Relaxed structures from a DFT study of a Si vacancy near the interface of pseudomorphic Ge on Si(001)

They can include metastable forms and reference structures, such as a clean host or a free molecule. Learned potentials proposed many of the starting structures, and made any amorphous part.

A periodic cell (Ge120Si119, charge -1, net moment 1 μB), relaxed in r2SCAN:
239
Lattice="12.174 0 0 0 12.174 0 0 0 33.8162" pbc="T T T"
Ge 7.945 0.627 0.679
Ge 11.586 1.828 0.694
Ge 3.064 3.048 0.693
Ge 6.728 4.27 0.686
Ge 10.373 5.485 0.694
Ge 1.85 6.7 0.695
Ge 5.511 7.919 0.682
Ge 9.158 9.135 0.693
Ge 0.635 10.35 0.694
Ge 4.3 11.566 0.678
Ge 0.017 0 2.16
Ge 3.675 1.216 2.151
Ge 7.324 2.442 2.156
Ge 10.972 3.655 2.16
Ge 2.45 4.871 2.162
Ge 6.107 6.092 2.155
Ge 9.756 7.308 2.163
Ge 1.235 8.523 2.163
Ge 4.894 9.742 2.153
Ge 8.544 10.968 2.15
Ge 1.846 0.61 3.616
Ge 5.494 1.831 3.617
Ge 9.145 3.046 3.623
Ge 0.622 4.262 3.623
Ge 4.277 5.482 3.618
Ge 7.927 6.699 3.622
Ge 11.581 7.915 3.624
Ge 3.064 9.134 3.617
Ge 6.716 10.356 3.615
Ge 10.364 11.568 3.622
Ge 6.095 0.003 5.083
Ge 9.747 1.218 5.087
Ge 1.227 2.433 5.084
Ge 4.877 3.654 5.084
Ge 8.528 4.871 5.087
Ge 0.007 6.087 5.088
Ge 3.661 7.306 5.084
Ge 7.313 8.527 5.083
Ge 10.964 9.739 5.087
Ge 2.444 10.957 5.084
Ge 7.918 0.61 6.55
Ge 11.572 1.826 6.549
Ge 3.049 3.045 6.548
Ge 6.7 4.262 6.549
Ge 1.832 6.697 6.548
Ge 5.485 7.917 6.547
Ge 0.615 10.349 6.548
Ge 4.267 11.568 6.548
Ge 10.352 5.479 6.551
Ge 9.135 9.131 6.551
Ge 3.649 1.217 8.014
Ge 7.301 2.434 8.014
Ge 10.954 3.65 8.014
Ge 2.432 4.869 8.014
Ge 6.084 6.088 8.013
Ge 9.735 7.303 8.016
Ge 1.215 8.521 8.014
Ge 4.867 9.739 8.013
Ge 8.518 10.955 8.016
Ge 12.172 12.172 8.015
Ge 1.821 0.61 9.478
Ge 5.473 1.825 9.478
Ge 9.125 3.042 9.479
Ge 0.603 4.261 9.478
Ge 4.256 5.478 9.477
Ge 7.907 6.694 9.48
Ge 11.559 7.913 9.479
Ge 3.039 9.131 9.477
Ge 6.69 10.346 9.48
Ge 10.342 11.564 9.479
Ge 9.725 1.214 10.945
Ge 1.202 2.433 10.944
Ge 4.856 3.65 10.943
Ge 8.507 4.866 10.945
Ge 12.159 6.084 10.944
Ge 3.639 7.302 10.942
Ge 7.29 8.517 10.946
Ge 10.942 9.736 10.944
Ge 2.422 10.955 10.942
Ge 6.074 12.171 10.943
Ge 7.897 0.605 12.409
Ge 11.547 1.827 12.409
Ge 3.027 3.042 12.406
Ge 6.679 4.256 12.41
Ge 10.33 5.477 12.409
Ge 1.811 6.694 12.405
Ge 5.461 7.906 12.41
Ge 9.113 9.127 12.409
Ge 0.594 10.347 12.405
Ge 4.246 11.562 12.406
Ge 3.629 1.213 13.87
Ge 7.28 2.428 13.876
Ge 10.928 3.65 13.877
Ge 2.41 4.866 13.871
Ge 6.058 6.077 13.878
Ge 9.71 7.299 13.876
Ge 1.193 8.518 13.869
Ge 4.847 9.734 13.87
Ge 8.497 10.951 13.875
Ge 12.152 12.171 13.87
Ge 1.802 0.605 15.332
Ge 5.45 1.817 15.336
Ge 9.099 3.044 15.342
Ge 0.583 4.259 15.333
Ge 4.23 5.465 15.342
Ge 7.88 6.692 15.339
Ge 11.539 7.91 15.33
Ge 3.018 9.126 15.33
Ge 6.667 10.341 15.338
Ge 10.324 11.562 15.331
Ge 9.71 1.212 16.8
Ge 1.189 2.431 16.798
Ge 4.829 3.633 16.813
Ge 8.475 4.867 16.814
Ge 12.139 6.084 16.799
Ge 3.616 7.299 16.8
Ge 7.263 8.515 16.811
Ge 10.924 9.734 16.798
Ge 2.401 10.948 16.798
Ge 6.046 12.163 16.806
Si 7.878 0.603 18.2
Si 11.539 1.823 18.204
Si 3.005 3.016 18.229
Si 6.64 4.263 18.228
Si 10.31 5.478 18.207
Si 1.79 6.692 18.207
Si 5.43 7.91 18.221
Si 9.096 9.126 18.205
Si 0.576 10.338 18.206
Si 4.218 11.549 18.218
Si 3.591 1.177 19.6
Si 7.265 2.425 19.562
Si 10.926 3.651 19.559
Si 2.403 4.864 19.561
Si 6.015 6.091 19.597
Si 9.703 7.303 19.568
Si 1.175 8.512 19.573
Si 4.804 9.725 19.591
Si 8.48 10.953 19.558
Si 12.141 12.168 19.56
Si 5.437 1.809 20.925
Si 9.098 3.043 20.916
Si 0.585 4.257 20.917
Si 7.867 6.697 20.925
Si 11.526 7.911 20.94
Si 6.651 10.341 20.919
Si 10.312 11.565 20.909
Si 1.766 0.534 20.987
Si 4.175 5.499 20.981
Si 2.975 9.112 20.976
Si 9.704 1.216 22.27
Si 1.191 2.425 22.27
Si 4.843 3.648 22.276
Si 8.5 4.875 22.277
Si 12.163 6.08 22.292
Si 7.237 8.517 22.285
Si 10.914 9.757 22.283
Si 6.024 12.151 22.291
Si 3.502 7.306 22.399
Si 2.291 10.854 22.412
Si 7.873 0.598 23.625
Si 11.538 1.835 23.622
Si 3.028 3.026 23.625
Si 6.68 4.265 23.627
Si 10.336 5.503 23.627
Si 5.411 7.907 23.648
Si 9.09 9.122 23.612
Si 4.188 11.517 23.651
Si 1.642 6.759 23.843
Si 0.456 10.149 23.854
Si 3.629 1.201 24.988
Si 7.301 2.438 24.979
Si 10.977 3.677 24.978
Si 2.453 4.864 24.975
Si 6.152 6.115 24.984
Si 9.983 7.417 24.963
Si 4.708 9.679 25.031
Si 8.472 10.943 24.979
Si 12.129 12.169 24.959
Si 0.299 8.216 25.655
Si 1.797 0.583 26.331
Si 5.474 1.821 26.33
Si 9.146 3.058 26.321
Si 0.646 4.265 26.349
Si 4.303 5.491 26.33
Si 8.066 6.754 26.278
Si 2.792 9.016 26.346
Si 6.622 10.318 26.325
Si 10.322 11.569 26.334
Si 0.144 6.284 27.455
Si 11.132 9.674 27.466
Si 9.746 1.234 27.684
Si 1.236 2.425 27.686
Si 4.902 3.662 27.684
Si 8.587 4.917 27.658
Si 3.684 7.312 27.697
Si 7.363 8.527 27.661
Si 2.439 10.931 27.682
Si 6.095 12.169 27.683
Si 10.484 5.58 28.897
Si 9.273 9.127 28.91
Si 7.931 0.611 29.033
Si 11.584 1.835 29.039
Si 3.07 3.044 29.039
Si 6.75 4.282 29.018
Si 1.86 6.676 29.026
Si 5.537 7.917 29.024
Si 0.611 10.353 29.017
Si 4.274 11.559 29.032
Si 11.008 3.725 30.323
Si 9.799 7.322 30.333
Si 8.599 10.934 30.328
Si 0.015 0.003 30.392
Si 3.677 1.216 30.393
Si 7.337 2.451 30.384
Si 2.462 4.868 30.4
Si 6.124 6.092 30.39
Si 1.248 8.523 30.369
Si 4.907 9.736 30.384
Si 5.509 1.834 31.747
Si 9.183 3.083 31.709
Si 0.633 4.266 31.749
Si 7.97 6.708 31.718
Si 11.599 7.921 31.737
Si 3.071 9.13 31.741
Si 6.759 10.342 31.712
Si 10.371 11.569 31.748
Si 1.848 0.609 31.75
Si 4.294 5.48 31.751
Si 9.77 1.243 33.081
Si 1.235 2.437 33.105
Si 4.896 3.656 33.109
Si 8.557 4.884 33.091
Si 0.024 6.096 33.103
Si 3.678 7.307 33.104
Si 7.344 8.524 33.088
Si 10.984 9.742 33.102
Si 2.464 10.956 33.102
Si 6.134 12.17 33.081

A periodic cell (Ge120Si119, charge -1, net moment 1 μB), relaxed in r2SCAN:
239
Lattice="12.174 0 0 0 12.174 0 0 0 33.8162" pbc="T T T"
Ge 7.906 0.64 0.682
Ge 11.554 1.857 0.686
Ge 3.028 3.071 0.69
Ge 6.678 4.284 0.687
Ge 10.329 5.507 0.683
Ge 1.813 6.719 0.696
Ge 5.465 7.934 0.693
Ge 9.12 9.154 0.691
Ge 0.598 10.373 0.695
Ge 4.247 11.588 0.697
Ge 12.163 0.027 2.156
Ge 3.639 1.242 2.159
Ge 7.291 2.458 2.156
Ge 10.941 3.679 2.155
Ge 2.423 4.892 2.163
Ge 6.076 6.108 2.161
Ge 9.729 7.327 2.16
Ge 1.208 8.545 2.163
Ge 4.86 9.759 2.162
Ge 8.513 10.984 2.153
Ge 1.817 0.626 3.621
Ge 5.47 1.841 3.62
Ge 9.12 3.059 3.618
Ge 0.596 4.277 3.62
Ge 4.253 5.492 3.623
Ge 7.906 6.71 3.621
Ge 11.558 7.928 3.623
Ge 3.037 9.145 3.624
Ge 6.691 10.365 3.618
Ge 10.341 11.582 3.619
Ge 6.08 0.013 5.085
Ge 9.731 1.231 5.084
Ge 1.208 2.45 5.086
Ge 4.864 3.664 5.087
Ge 8.516 4.883 5.086
Ge 12.168 6.101 5.088
Ge 3.647 7.317 5.088
Ge 7.3 8.536 5.084
Ge 10.95 9.754 5.085
Ge 2.428 10.971 5.086
Ge 7.909 0.614 6.549
Ge 11.56 1.832 6.549
Ge 3.04 3.049 6.549
Ge 5.477 7.919 6.55
Ge 9.128 9.136 6.549
Ge 0.606 10.353 6.549
Ge 4.258 11.57 6.55
Ge 6.693 4.266 6.55
Ge 10.345 5.484 6.551
Ge 1.824 6.701 6.551
Ge 12.172 0.004 8.014
Ge 3.651 1.221 8.014
Ge 7.303 2.438 8.015
Ge 10.956 3.656 8.016
Ge 2.436 4.873 8.015
Ge 6.087 6.091 8.015
Ge 9.738 7.308 8.015
Ge 1.216 8.525 8.015
Ge 4.868 9.742 8.016
Ge 8.519 10.96 8.015
Ge 1.828 0.604 9.477
Ge 5.48 1.822 9.479
Ge 9.132 3.04 9.478
Ge 0.614 4.255 9.479
Ge 4.265 5.473 9.481
Ge 7.915 6.692 9.48
Ge 11.567 7.908 9.479
Ge 3.045 9.125 9.48
Ge 6.696 10.342 9.481
Ge 10.349 11.562 9.477
Ge 9.743 1.213 10.942
Ge 1.226 2.428 10.945
Ge 4.876 3.646 10.947
Ge 8.526 4.864 10.945
Ge 0.006 6.079 10.944
Ge 3.655 7.296 10.946
Ge 7.305 8.514 10.947
Ge 10.959 9.734 10.942
Ge 2.438 10.951 10.943
Ge 6.09 12.169 10.945
Ge 7.92 0.597 12.406
Ge 11.573 1.813 12.404
Ge 3.055 3.026 12.412
Ge 6.705 4.247 12.412
Ge 10.358 5.462 12.408
Ge 1.833 6.677 12.411
Ge 5.482 7.895 12.414
Ge 9.136 9.119 12.405
Ge 0.614 10.334 12.404
Ge 4.266 11.551 12.407
Ge 3.668 1.198 13.88
Ge 7.318 2.42 13.877
Ge 10.968 3.634 13.874
Ge 2.442 4.847 13.878
Ge 6.089 6.065 13.882
Ge 9.749 7.29 13.866
Ge 1.224 8.506 13.869
Ge 4.875 9.724 13.873
Ge 8.53 10.945 13.871
Ge 0.009 12.16 13.868
Ge 1.836 0.584 15.332
Ge 5.501 1.799 15.344
Ge 9.15 3.015 15.34
Ge 0.62 4.23 15.342
Ge 4.267 5.439 15.349
Ge 7.928 6.676 15.328
Ge 11.575 7.892 15.33
Ge 3.051 9.105 15.332
Ge 6.705 10.331 15.331
Ge 10.361 11.544 15.33
Ge 9.764 1.188 16.812
Ge 1.226 2.398 16.814
Ge 4.87 3.605 16.824
Ge 8.536 4.849 16.794
Ge 0.011 6.064 16.797
Ge 3.659 7.277 16.8
Ge 7.32 8.504 16.79
Ge 10.975 9.719 16.797
Ge 2.444 10.932 16.799
Ge 6.119 12.149 16.818
Si 7.959 0.564 18.236
Si 11.587 1.774 18.235
Si 3.043 2.974 18.243
Si 6.715 4.23 18.2
Si 10.363 5.452 18.205
Si 1.834 6.666 18.21
Si 5.496 7.89 18.191
Si 9.147 9.109 18.199
Si 0.625 10.316 18.213
Si 4.274 11.544 18.2
Si 6.1 6.062 19.546
Si 4.89 9.721 19.537
Si 3.628 1.132 19.624
Si 7.324 2.406 19.56
Si 10.971 3.622 19.561
Si 2.439 4.829 19.562
Si 9.754 7.288 19.552
Si 1.237 8.495 19.573
Si 8.593 10.91 19.612
Si 0.027 12.118 19.611
Si 5.485 1.805 20.909
Si 9.154 3 20.927
Si 0.622 4.206 20.932
Si 4.272 5.456 20.904
Si 7.926 6.674 20.906
Si 11.574 7.889 20.931
Si 3.078 9.129 20.912
Si 6.712 10.333 20.901
Si 10.443 11.451 21.033
Si 1.828 0.445 21.051
Si 3.651 7.291 22.242
Si 9.78 1.165 22.287
Si 1.224 2.365 22.289
Si 4.871 3.639 22.262
Si 8.54 4.847 22.267
Si 0.027 6.067 22.265
Si 7.306 8.509 22.254
Si 6.102 12.164 22.259
Si 11.12 9.624 22.472
Si 2.36 10.73 22.488
Si 7.924 0.595 23.62
Si 3.018 3.114 23.619
Si 6.695 4.267 23.614
Si 10.369 5.451 23.622
Si 1.758 6.965 23.598
Si 5.466 7.935 23.605
Si 9.133 9.1 23.612
Si 4.259 11.581 23.595
Si 11.616 1.673 23.669
Si 0.925 9.418 24.304
Si 2.381 5.03 24.912
Si 3.627 1.252 24.957
Si 7.302 2.436 24.966
Si 10.979 3.59 24.961
Si 6.074 6.109 24.959
Si 9.739 7.296 24.985
Si 4.864 9.778 24.968
Si 8.53 10.942 24.975
Si 0.064 11.911 24.981
Si 11.637 8.141 26.098
Si 2.877 9.255 26.11
Si 1.796 0.635 26.313
Si 5.456 1.856 26.313
Si 9.126 3.063 26.318
Si 0.599 4.336 26.292
Si 4.218 5.539 26.293
Si 7.896 6.713 26.321
Si 6.691 10.368 26.326
Si 10.345 11.586 26.338
Si 12.169 6.254 27.535
Si 3.554 7.425 27.548
Si 1.201 2.495 27.648
Si 6.071 0.028 27.674
Si 9.724 1.247 27.677
Si 4.843 3.702 27.653
Si 8.512 4.898 27.671
Si 7.285 8.544 27.679
Si 10.92 9.749 27.668
Si 2.424 10.99 27.651
Si 7.896 0.641 29.034
Si 11.558 1.873 29.017
Si 3.026 3.081 29.018
Si 6.673 4.297 29.019
Si 10.367 5.569 28.958
Si 1.796 6.758 28.97
Si 5.403 7.967 28.967
Si 9.108 9.156 29.041
Si 0.587 10.382 29.007
Si 4.243 11.59 29.027
Si 10.953 3.727 30.344
Si 2.41 4.927 30.35
Si 6.039 6.139 30.349
Si 12.162 0.037 30.375
Si 3.634 1.251 30.379
Si 7.282 2.473 30.385
Si 9.722 7.333 30.385
Si 1.199 8.561 30.371
Si 4.85 9.768 30.384
Si 8.502 10.987 30.393
Si 1.811 0.64 31.745
Si 5.46 1.856 31.748
Si 9.125 3.097 31.72
Si 0.597 4.305 31.729
Si 4.234 5.515 31.73
Si 7.878 6.729 31.725
Si 11.552 7.946 31.743
Si 3.023 9.159 31.744
Si 10.337 11.601 31.742
Si 6.677 10.374 31.751
Si 6.069 0.028 33.105
Si 9.729 1.263 33.087
Si 1.202 2.474 33.092
Si 4.847 3.687 33.095
Si 8.495 4.905 33.09
Si 12.161 6.12 33.101
Si 3.635 7.333 33.102
Si 7.29 8.547 33.103
Si 10.945 9.772 33.102
Si 2.421 10.986 33.104

A periodic cell (Ge120Si119, charge -1, net moment 1 μB), relaxed in r2SCAN:
239
Lattice="12.174 0 0 0 12.174 0 0 0 33.8162" pbc="T T T"
Ge 7.935 0.639 0.675
Ge 11.579 1.847 0.691
Ge 3.049 3.062 0.694
Ge 6.704 4.279 0.682
Ge 10.362 5.497 0.696
Ge 1.838 6.713 0.697
Ge 5.493 7.928 0.686
Ge 9.145 9.149 0.691
Ge 0.622 10.364 0.696
Ge 4.277 11.58 0.69
Ge 8.535 10.981 2.149
Ge 0.008 0.017 2.159
Ge 3.66 1.231 2.156
Ge 7.311 2.452 2.153
Ge 10.965 3.668 2.162
Ge 2.44 4.884 2.164
Ge 6.096 6.101 2.156
Ge 9.748 7.321 2.162
Ge 1.226 8.536 2.164
Ge 4.881 9.752 2.157
Ge 1.835 0.619 3.621
Ge 5.487 1.837 3.617
Ge 9.136 3.055 3.619
Ge 0.615 4.27 3.626
Ge 4.27 5.488 3.62
Ge 7.921 6.706 3.62
Ge 11.573 7.924 3.625
Ge 3.055 9.14 3.621
Ge 6.709 10.363 3.614
Ge 10.357 11.577 3.62
Ge 6.091 0.008 5.083
Ge 9.741 1.226 5.085
Ge 1.222 2.441 5.088
Ge 4.874 3.659 5.085
Ge 8.525 4.878 5.086
Ge 0.003 6.095 5.089
Ge 3.658 7.312 5.086
Ge 7.31 8.533 5.081
Ge 10.96 9.748 5.087
Ge 2.44 10.964 5.085
Ge 7.916 0.611 6.549
Ge 11.568 1.829 6.549
Ge 3.048 3.047 6.549
Ge 6.699 4.264 6.549
Ge 5.484 7.918 6.547
Ge 9.134 9.133 6.549
Ge 0.613 10.351 6.549
Ge 4.266 11.569 6.548
Ge 10.35 5.481 6.551
Ge 1.831 6.699 6.55
Ge 12.173 0 8.014
Ge 3.653 1.218 8.014
Ge 7.304 2.435 8.014
Ge 10.955 3.652 8.015
Ge 2.435 4.87 8.015
Ge 6.088 6.088 8.014
Ge 9.737 7.305 8.016
Ge 1.217 8.522 8.015
Ge 4.869 9.74 8.014
Ge 8.519 10.956 8.015
Ge 1.826 0.604 9.476
Ge 5.478 1.822 9.479
Ge 9.129 3.039 9.479
Ge 0.608 4.257 9.478
Ge 4.262 5.474 9.479
Ge 7.912 6.691 9.481
Ge 11.564 7.909 9.479
Ge 3.044 9.125 9.478
Ge 6.694 10.341 9.481
Ge 10.346 11.561 9.478
Ge 9.733 1.21 10.944
Ge 1.214 2.428 10.941
Ge 4.867 3.645 10.944
Ge 8.516 4.862 10.946
Ge 12.168 6.08 10.944
Ge 3.647 7.296 10.944
Ge 7.296 8.511 10.949
Ge 10.949 9.732 10.943
Ge 2.43 10.949 10.941
Ge 6.082 12.166 10.944
Ge 7.907 0.597 12.409
Ge 11.561 1.816 12.403
Ge 3.04 3.03 12.406
Ge 6.691 4.248 12.412
Ge 10.341 5.468 12.409
Ge 1.821 6.682 12.407
Ge 5.47 7.895 12.414
Ge 9.123 9.12 12.409
Ge 0.603 10.336 12.403
Ge 4.256 11.552 12.406
Ge 3.644 1.201 13.871
Ge 7.296 2.418 13.878
Ge 10.95 3.637 13.871
Ge 2.425 4.853 13.872
Ge 6.071 6.064 13.884
Ge 9.725 7.292 13.874
Ge 1.207 8.508 13.867
Ge 4.86 9.724 13.873
Ge 8.511 10.944 13.876
Ge 12.165 12.161 13.866
Ge 1.815 0.589 15.329
Ge 5.468 1.803 15.337
Ge 9.127 3.024 15.334
Ge 0.601 4.241 15.335
Ge 4.243 5.445 15.348
Ge 7.899 6.68 15.339
Ge 11.555 7.896 15.33
Ge 3.032 9.11 15.33
Ge 6.684 10.329 15.337
Ge 10.342 11.55 15.331
Ge 9.737 1.198 16.805
Ge 1.205 2.409 16.802
Ge 4.841 3.608 16.822
Ge 8.51 4.848 16.798
Ge 12.163 6.069 16.797
Ge 3.634 7.282 16.8
Ge 7.285 8.505 16.81
Ge 10.946 9.721 16.797
Ge 2.415 10.935 16.796
Ge 6.069 12.15 16.809
Si 7.908 0.583 18.203
Si 11.563 1.803 18.221
Si 3.013 2.985 18.243
Si 6.679 4.236 18.199
Si 10.339 5.457 18.203
Si 1.811 6.672 18.21
Si 5.451 7.896 18.214
Si 9.123 9.108 18.206
Si 0.596 10.32 18.21
Si 4.233 11.538 18.211
Si 3.598 1.139 19.622
Si 7.288 2.408 19.553
Si 10.959 3.641 19.569
Si 2.422 4.841 19.566
Si 6.069 6.062 19.554
Si 9.742 7.284 19.564
Si 1.2 8.496 19.575
Si 4.818 9.718 19.577
Si 8.512 10.931 19.566
Si 12.163 12.139 19.58
Si 5.459 1.793 20.915
Si 9.119 3.028 20.909
Si 0.606 4.26 20.948
Si 4.246 5.459 20.924
Si 7.9 6.678 20.901
Si 11.559 7.884 20.948
Si 6.662 10.334 20.9
Si 10.341 11.535 20.938
Si 1.775 0.48 21.034
Si 3.005 9.088 20.972
Si 7.255 8.503 22.241
Si 9.719 1.201 22.271
Si 1.209 2.402 22.28
Si 4.868 3.629 22.263
Si 8.53 4.863 22.264
Si 0.075 6.108 22.344
Si 3.605 7.253 22.314
Si 10.937 9.707 22.318
Si 6.04 12.141 22.277
Si 2.3 10.77 22.482
Si 7.88 0.597 23.621
Si 11.55 1.806 23.628
Si 3.047 3.024 23.623
Si 6.698 4.258 23.614
Si 10.364 5.494 23.61
Si 5.455 7.901 23.613
Si 9.06 9.127 23.586
Si 4.218 11.506 23.653
Si 1.827 6.84 23.797
Si 0.426 10.052 23.976
Si 2.467 4.89 24.934
Si 9.785 7.358 24.939
Si 3.642 1.196 24.978
Si 7.301 2.437 24.974
Si 10.97 3.663 24.971
Si 6.114 6.095 24.966
Si 4.841 9.696 25.01
Si 8.506 10.957 24.976
Si 12.141 12.143 24.997
Si 11.756 8.245 25.943
Si 2.921 9.022 26.183
Si 1.81 0.601 26.331
Si 5.473 1.826 26.327
Si 9.131 3.077 26.321
Si 0.64 4.312 26.297
Si 4.283 5.483 26.324
Si 7.955 6.734 26.309
Si 6.683 10.348 26.328
Si 10.305 11.628 26.354
Si 0.085 6.301 27.459
Si 3.682 7.345 27.642
Si 10.989 9.773 27.608
Si 2.445 10.889 27.605
Si 6.086 0.003 27.684
Si 9.72 1.272 27.701
Si 1.226 2.468 27.665
Si 4.892 3.665 27.679
Si 8.551 4.917 27.667
Si 7.327 8.539 27.68
Si 10.435 5.597 28.911
Si 7.905 0.634 29.047
Si 11.578 1.864 29.029
Si 3.055 3.063 29.03
Si 6.723 4.288 29.031
Si 1.846 6.74 28.977
Si 5.496 7.928 29.025
Si 9.173 9.15 29
Si 0.622 10.374 29
Si 4.241 11.558 29.006
Si 10.994 3.742 30.325
Si 0.017 0.024 30.375
Si 3.659 1.223 30.376
Si 7.315 2.465 30.399
Si 2.435 4.907 30.36
Si 6.104 6.109 30.39
Si 9.772 7.332 30.364
Si 1.23 8.548 30.366
Si 4.882 9.754 30.382
Si 8.549 10.972 30.374
Si 1.837 0.629 31.747
Si 5.482 1.845 31.747
Si 9.167 3.1 31.712
Si 0.624 4.294 31.737
Si 4.264 5.504 31.736
Si 7.942 6.716 31.735
Si 11.587 7.938 31.741
Si 3.052 9.149 31.742
Si 6.715 10.364 31.736
Si 10.368 11.589 31.742
Si 6.104 0.018 33.097
Si 9.764 1.259 33.079
Si 1.226 2.46 33.096
Si 4.869 3.674 33.098
Si 8.54 4.895 33.1
Si 0.013 6.112 33.104
Si 3.661 7.324 33.102
Si 7.323 8.539 33.096
Si 10.972 9.761 33.102
Si 2.447 10.974 33.103
